According to PBEsol, a neutral H interstitial in KCu4S3 (space group P4/mmm) (32-atom cell, from the pure elements) has an E_form of 0.49 eV.
At the MACE-MPA-0 (machine-learned potential) level, a neutral N vacancy (site 1 of 2) in phenacite-type germanium(IV) nitride (28-atom cell, N-rich) shows an E_form of 1.93 eV.